r²SCAN on HSE06 geometries predicts that Mg on Hf's site next to Y on Hf's site in monoclinic HfO2 in P21/c (charge 0, spin 1/2, about C1 symmetry, nucleus: Hf with 7 O at 2.05 to 2.29 Å, 2.29 Å from the atom with the most spin) has an atomic spin population (Voronoi partitioning) of -0.005 electrons.